Computed values

At the DFT-r2SCAN level, vanadium diffusion by exchange with a vacancy in cubic IrAl in Pm-3m (replacing aluminum, with an aluminum-site vacancy as its partner) shows a q_Bader(V) at the transition state of 1.26 e, a V magnetic moment at the saddle point of 1.05 μ_B, a transition-state relaxation volume of 2.6 Å³ and a shortest V–Ir separation in the transition-state geometry of 2.30 Å. According to transition-state theory on RPBE with r2SCAN+rVV10's prefactor, a single Mn adatom on Ag(111) under 1.5% of biaxial compression (remark: not checked against measurements; only a scale, as the barrier is under 3 kT) has a surface-diffusion hop rate per path, lowest-barrier direction, 25 °C of 3.5e+11 s⁻¹, a surface-diffusion hop rate per path, lowest-barrier direction, 100 °C of 4.8e+11 s⁻¹, a surface-diffusion hop rate per path, lowest-barrier direction, 250 °C of 6.7e+11 s⁻¹ and a surface-diffusion hop rate per path, lowest-barrier direction, 400 °C of 8.1e+11 s⁻¹. According to RPBE//r2SCAN+rVV10, the etch step *Ga + *NH2 + HF(g) + HF(g) → *Ga-F + HF(g) + NH3(g) (HF turning NH2 into NH3, with a second HF as the proton's relay) on NH2- and H-covered (10-10) face of GaN (one NH2 on each topmost gallium, one H on each topmost nitrogen) (0.99 nm² surface cell) (remark: not checked against measurements) has a reaction energy ΔEr (free reactants → free products) of -1.08 eV, a reaction energy from separated reactants to adsorbed products of -1.30 eV and a product desorption energy (total for both gas molecules) of 0.22 eV. According to PBEsol ΔSCF on r2SCAN+rVV10 geometries, a surface Zr atom (bonded to 6 O, and to O of the adsorbate; 1.1 Å below the adsorbate-free surface's top heavy atom) beside intact adsorbed SiMe3(OMe) on bare monoclinic ZrO2(-111) (coverage 0.75 per nm²) (remark: its lab check passed, but had no case like this; at best metastable, as a reacted form is lower; less sure for a transition metal in a compound) has a zirconium 3d5/2 core-electron binding energy shift (ΔCEBE) from the same level in the substrate of 0.25 eV. At the rev-vdW-DF2 level, an ordered monolayer of the phosphonic acid C8H19O3P (R-PO(OH)2 → RPO3* + H2, R = octyl) on pristine Ni(111) (3.85 × 10¹⁴ molecules/cm², 1 per cell) (remark: this kind of calculation missed its lab check) shows a coating thickness t (highest atom of the surface before coating to highest atom of the monolayer, H ignored) of 9.9 Å. At the TASK level, In on Si's site near the interface of amorphous SiO2 on amorphous InGaZnO4 (0.3 Å into the amorphous SiO2 from interface 2, at a site bonded to 4 O) (remark: one site in one model; involves a charge at which the stack's own anions bond to each other; the same calculation in HSE06 missed its lab check) shows a U_eff = E(q+1) + E(q−1) − 2E(q) at q = 0 of 0.82 eV. At the harmonic transition-state theory on optB88-vdW//rev-vdW-DF2 level, the reaction Cu(hfac)(cod)* → Cu(hfac)* + cod* on Al/Cu-terminated θ-CuAl2(101) (cod: 1,5-cyclooctadiene, hfac: hexafluoroacetylacetonate) (remark: the same calculation in rev-vdW-DF2 missed its lab check on barriers; it probably has a faster way to split) shows a log10 of the forward rate constant in s⁻¹ at 200 °C of 9.7, a log10 of the forward rate constant in s⁻¹ at 300 °C of 10.4, a log10 of the forward rate constant in s⁻¹ at 400 °C of 10.9, a log10 of the reverse rate constant in s⁻¹ at 300 °C, per site at unit coverages of 6.5 and a log10 of the fraction of gas-phase collisions with the surface that lead to reaction at 300 °C of 0.0. At the DFT-PBEsol level, the band of the antisymmetric C-H stretch of CH3 bonded to Mo and Si (2 modes per cell) at the reacting site after the step SiMe3(NMe2) → SiMe3* + NMe2* on bare Mo(110) surface (cell area 1.1 nm²) (remark: such values missed their lab check in r2SCAN+rVV10; the product may have lower forms) shows a mean harmonic wavenumber weighted by IR intensity of 3035 1/cm. According to rev-vdW-DF2, the reaction Ru(PhEt)(chd)* → Ru(chd)* + PhEt* on Ru(10-15) precovered with 5.9 CO per nm² (1.69 nm² cell, PhEt: ethylbenzene, chd: 1,3-cyclohexadiene) has a transition-state Ru–C bond length for the bond being broken of 3.09 Å, a magnitude of the imaginary frequency at the transition state in the rigid-slab approximation of 36 1/cm, a net atomic Bader charges summed over the adsorbate in the transition state of -0.11 e and a ZPE difference between transition state and initial state of 0.01 eV. According to DFT-HSE06, an As–Sn defect pair (As_Si–Sn_Si) in alpha-quartz silica in P3221 (global-minimum configuration found for each charge state) (remark: not checked against measurements) has a minimum principal component of the elastic dipole tensor, charge state +1, Fermi level at the valence band maximum (positive for expansion) of -3.4 eV, a middle of the three eigenvalues of the elastic dipole P, charge state q = +1, Fermi level pinned at the VBM, P > 0 for expansion of 1.3 eV and a largest eigenvalue of the defect force-dipole tensor at charge +1, with the Fermi level at the valence band edge (positive when the defect expands the lattice) of 4.4 eV. According to PBEsol on r2SCAN geometries, an excess Zn atom in BPSG with B:P:Si = 3:2:14 (0 charge state, average over supercells) (remark: not checked against measurements; the glass is a bond-switching model) has an effective migration barrier over 10 Å, measured from the lowest site of 1.90 eV. At the LAK on r2SCAN geometries level, an O atom (bonded to 3 In and 1 Ga; 3.02 Å from the defect) at an O vacancy holding one H (charge +1; as H on metal; the missing O was bonded to 3 In and 1 Ga; nearest metals In at 2.2 Å, In at 2.2 Å, In at 2.2 Å, Ga at 2.3 Å and Ga at 4.0 Å) in a-InGaO (In:Ga = 2:1) (remark: such values missed their lab check; a learned potential made the glass) shows a ¹⁷O QCC (C_Q) of -1.92 MHz. According to harmonic transition-state theory on RPBE//rev-vdW-DF2, the WSi2(112) surface reaction HCN* → CH* + N* (tetragonal structure, Si-terminated slab, 14.5 at./nm² of preadsorbed Si) (surface cell area 1.24 nm²) (remark: the surface itself rearranges; the search may have missed a lower arrangement of the layer) has a log10 of the reverse rate constant in s⁻¹ at 300 °C, per site at unit coverages of -5.1 and a log10 of the fraction of gas-phase collisions with the surface that lead to reaction at 300 °C of 0.0. At the DFT-r2SCAN level, a Ga atom (with a share of the trapped electrons; neighbours O at 1.82, 1.85, 1.90 and 1.91 Å; nearest metal Ga at 2.80 Å; 2.4 Å from the defect) at an O vacancy (charge 0; the missing O was bonded to 3 Ga; nearest metals Ga at 1.5 Å, Ga at 1.8 Å, Ga at 2.4 Å, Zn at 3.2 Å and Ga at 3.5 Å) in amorphous Ga-Zn oxide (Ga:Zn = 5:1) (remark: such values missed their lab check; a learned potential made the glass; the sign means little, as η is near 1) shows a C_Q(⁷¹Ga) of 17.2 MHz and a η (EFG) of 0.96. At the transition-state theory on r2SCAN+rVV10 level, the reaction Si-O + HBr → Si-Br + H-O of one molecule with one Si-O bond in organosilica glass (SiCOH) with Si:CH3 = 3:1 (model composition Si30C10O55H30) (scissile bond of 1.65 Å chosen to give a low-energy transition structure, attacked Si center bearing 3 O and 1 C, departing O 2-fold coordinated by Si with a bond angle of 122°) (remark: not checked against measurements; the glass is a bond-switching model; may be several orders of magnitude too high; rough, as the saddle's unstable mode wasn't resolved; no tunnelling or back reaction) shows a log10 of the rate constant in s⁻¹ from the pre-reaction complex at 25 °C of -9.4 and a reaction rate per bond at 25 °C in equilibrium with a gas reservoir at 1 bar (log10 of the value in s⁻¹) of -9.8. At the r2SCAN+rVV10 with HSE06 band edges level, interstitial B in cubic ordered Mg0.75Cd0.25Te in P-43m (ordered phase of the alloy) (remark: a lower state may be missing) shows a ZPL for capture of a valence-band hole (initial charge state 0) of 1.66 eV, a dFC (hole capture, initial charge state 0) of 0.80 eV and a free-to-bound emission linewidth at 300 K (hole capture in charge state 0) of 0.50 eV. At the r2SCAN ΔSCF level, a Ti atom (bonded to 5 N at 2.00 to 2.13 Å and 1 F at 2.17 Å; bonded to the added F; 4.1 Å into the electrode from the electrode's other outer plane) at interstitial F (2.3 Å into the electrode from the electrode's outer plane) in a stack of amorphous HfO2 layer between (001)-oriented TiN electrodes with an additional 5.2 oxygen atoms per square nanometre (remark: atoms' shifts narrowly missed their lab check; one small model of the interface; the stack has a lower, rebuilt form; includes a wider rearrangement of the stack; atoms move off their sites; a lower structure may be missing) shows a Ti 2p3/2 core-electron binding energy (CEBE) from the Fermi level, with one-line calibration to experiment of 454.96 eV and an EB(Ti 2p) − mean EB(Ti 2p, defect-free electrode interior) of -0.10 eV. According to DD-r2SCAN, an Al-on-N antisite in w-aluminum nitride (overall spin moment 1 μB when the defect charge is -1, 0 μB when it is -2) (remark: such values missed their lab check) has a reorganization energy in charge state -1, from the optimized geometry of charge state -2 of 0.70 eV, a Huang–Rhys S of the final charge state -1 after a vertical transition at the geometry of charge state -2 of 13, an effective phonon energy ħΩ in charge state -1, along the -1/-2 configuration coordinate of 44 meV, a reorganization energy in charge state -2, from the optimized geometry of charge state -1 of 0.69 eV, a Huang–Rhys S of the final charge state -2 after a vertical transition at the geometry of charge state -1 of 13 and an effective phonon energy ħΩ in charge state -2, along the -1/-2 configuration coordinate of 44 meV. At the r2SCAN+rVV10 level, one H2S molecule on suspended single-layer hexagonal BN with a 10-atom vacancy of two fused hexagonal rings, each of the 8 rim atoms bearing one H (inequivalent top and bottom sides of the relaxed defect, top assigned to one of them by convention) shows a ZPE correction to the energy of the transition state for passing through, relative to the free gas of 0.049 eV. At the LAK on r2SCAN geometries level, silicon-doped InSb (F-43m) with a dopant concentration of 9.0×10²⁰ atoms/cm³ (6.25% of the indium replaced) (ordered doping with neutral centers, lattice parameters constrained to undoped r2SCAN+rVV10 values, excluding spin-orbit coupling) (remark: the same calculation in HSE06 missed its lab check) shows a calculated change in the gap between the host-like VBM and CBM on doping of -0.175 eV. According to DFT-r2SCAN, an In atom (bonded to 5 O; 3.72 Å from the defect) at interstitial H (charge -1; as H on metal; nearest metals In at 1.7 Å, Zn at 1.8 Å, In at 2.1 Å, In at 3.3 Å and In at 3.4 Å) in a-InZnO (In:Zn = 2:1) (remark: not checked against measurements; a learned potential made the glass; usually not the lowest form at this charge; without the cell's charged background, about 0.2 eV higher per unit of positive charge; with the core hole its sign may differ) has an initial-state In 1s binding energy relative to the average for indium in the defect-free film of 0.17 eV and an initial-state In 1s core-level binding energy shift relative to the same atom in the defect-free structure of -0.08 eV. At the DD-r2SCAN level, an O interstitial in ferroelectric orthorhombic hafnium oxide (overall spin moment 0 μB when the defect charge is 0, 1 μB when it is -1) (remark: one charge is never the lowest (negative U)) shows a configuration-coordinate difference ΔQ between the q = 0 and q = -1 equilibrium geometries of 4.14 amu^½ Å and a maximum ionic displacement between the 0 and -1 charge states of 0.42 Å. According to DD-PBE0 on HSE06 geometries, a Ga–Ge defect pair (Ga_Al–Ge_Al) in alpha-alumina (charge 0, spin 1/2, about C3 symmetry, nucleus: O with 4 Al at 1.84 to 1.99 Å, 4.19 Å from the atom with the most spin, mean of 3 alike) (remark: this charge is never the stable one) has an isotropic ¹⁷O HFCC of -5.49 MHz, an electron–nuclear dipolar coupling constant T for ¹⁷O (A∥ = A_iso + 2T) of -0.79 MHz, a ¹⁷O quadrupole coupling constant of 2.21 MHz and a net unpaired spin inside the atomic Voronoi polyhedron of 0.005 electrons. According to DFT-r2SCAN, an O atom (bonded to 1 Ga and 2 Zn; to 1 Ga and 3 Zn without the defect; 3.69 Å from the defect) at interstitial H (charge -1; as a hydroxyl; nearest metals Ga at 2.3 Å, Zn at 2.6 Å, Zn at 2.7 Å, Ga at 2.7 Å and Ga at 3.4 Å) in a-GaZnO (Ga:Zn = 1:5) (remark: such values missed their lab check; a learned potential made the glass; metals trap two of the electrons, and in HSE06 such forms are almost never as stable as charge +1) has a ¹⁷O QCC (C_Q) of 4.17 MHz and a η (EFG) of 0.49. At the r2SCAN+rVV10 level, a shorted capacitor of polar (Pca21) Hf0.5Zr0.5O2 (111) between Ir(111) electrodes (6 cation planes thick, ordered alloy, fcc Ir strained to fit the film, abrupt single-domain model, polarization counted from cubic fluorite, with 1/2 O removed for each outermost cation at its top interface, polarized toward the top interface, at the interface that the polarization points away from) (remark: not checked against measurements) shows an interface distance d from the film's terminal cations to the electrode's first atomic layer of 2.94 Å, an electrode rumpling (first atomic layer) of 0.14 Å, a Q_Bader/A of the electrode's nearer half of 0.66 e/nm², an average atoms-in-molecules (AIM) charge q(O) of the film's outermost oxygen of -1.22 e and a signed distance from the film's outermost cation plane to its outermost oxygen atom (outward positive) of 1.00 Å. According to DFT-r2SCAN, Co_i at the core of the undissociated screw dislocation in cubic germanium (Ge) in Fd-3m (Burgers vector 1/2⟨110⟩, line along ⟨110⟩, core structure: glide set, reconstructed with a double period, one defect per 16.1 Å of line) has a shortest interatomic distance to Co at the core in charge state 0 of 2.30 Å, a Löwdin atomic charge of Co at the dislocation core (defect charge state 0) of 0.52 e, a Hirshfeld magnetic moment of Co at the dislocation core in charge state 0 of 0.86 μ_B, a separation between the most favourable binding site and the centre of the dislocation core in charge state 0 of 1.9 Å and a ΔV/V (Voronoi) of its most favorable site in the clean core (q = 0) of 4.5 %. According to HSE06 ΔSCF, a Zr atom (bonded to 1 H at 1.83 Å and 4 O at 1.97 to 2.18 Å; bonded to the added H; 1.1 Å into the amorphous SiO2 from the SiO2/ZrO2 interface nearest the channel's upper face) at interstitial H (charge -1; 2.7 Å into the amorphous SiO2 from the SiO2/ZrO2 interface nearest the channel's upper face) in a stack of ZrO2-on-SiO2 dielectric stack on the (001) surface of silicon (remark: atoms' shifts narrowly missed their lab check; one small model of the interface; a final state kept from drawing electrons into an empty level; without the defect, a final state kept from drawing electrons into an empty level) has a ΔEB(Zr 3d) relative to the same atom in the defect-free system of -1.01 eV. According to HISS, an interface-adjacent H interstitial in the HfO2/GaAs(110) heterostructure (0.2 Å into the GaAs from interface 2, the lower (110) face of GaAs against HfO2, bonded to 1 O at charge +1, bonded to 2 Hf at charge -1) (remark: one site in one model; shallow levels aren't counted; its depth differs with its charge) has an energetically favoured charge state with EF at the top of the GaAs valence band of 1 e and a stable charge state for the Fermi level at the GaAs conduction band minimum of -1 e. According to optB86b-vdW on r2SCAN geometries, W diffusion by exchange with a vacancy in hexagonal tantalum nitride (TaN) in P-62m (replacing tantalum, with a tantalum-site vacancy as its partner) (remark: not checked against measurements; may not be converged with the cell's size) has a solute–vacancy binding energy (positive = attractive) of 0.41 eV. According to r2SCAN+rVV10, RuCp2 adsorbed on amorphous Si3N4 with 4.3 F and 4.3 NH per nm² (associative (non-dissociative) adsorption at 0.86 nm⁻²) (remark: one small patch, and a learned potential made the glass; the surface is metastable, as it has a lower form) has a net atoms-in-molecules (Bader) charge on the adsorbate of 0.03 e and a change in vacuum level on adsorption of -0.24 eV. According to r2SCAN+rVV10, the reaction O-Zr(NEtMe)3* + H2O → O-Zr(NEtMe)2(OH)* + HNEtMe (co-reactant's ligand exchange; following O-H* + Zr(NEtMe)4 → O-Zr(NEtMe)3* + HNEtMe; the grafted Zr is bonded to one O and one OH of the surface) on amorphous Ta2O5 with 4.7 OH per nm² (1.27 nm² cell) (remark: not checked against measurements; one patch of a glass that a learned potential made; other bonds change too) has a net reaction energy including product desorption, from separated reactants to separated products of -0.23 eV, a reaction energy from separated reactants to adsorbed products, before desorption of -1.25 eV and a desorption energy of the gas-phase product of 1.02 eV. According to HSE06 on r2SCAN geometries, an O atom (bonded to 3 Ga; 2.57 Å from the defect) at an O vacancy (charge +2; the missing O was bonded to 3 Ga; nearest metals Ga at 2.3 Å, Ga at 2.3 Å, Ga at 2.5 Å, Ga at 3.1 Å and Ga at 3.1 Å) in amorphous Ga2O3 (remark: such values missed their lab check; a learned potential made the glass) has a ¹⁷O QCC (C_Q) of 6.43 MHz.